DFT results

According to PBEsol, Ca₂YPt₂PdGa₃ (space group Amm2) (at p = 3 GPa) has a density of states within about 0.2 eV of the Fermi level of 0.532 states/eV per atom.
At the PBEsol level, PuGa₂ (space group P6/mmm) (remark: without LO-TO splitting) shows a highest zone-center phonon frequency of 216 cm⁻¹.
According to r2SCAN, TiRuSi (space group Pnma) (+1% uniaxial strain along [010]) has an energy relative to the unstrained cell of 0.713 meV/atom and a uniaxial stress, positive in tension of 1.623 GPa.
According to LDA, CrB-type zirconium monosilicide has a density of states within about 0.2 eV of the Fermi level of 0.278 states/eV per atom and a mean Fermi velocity of 4.802 10⁵ m/s.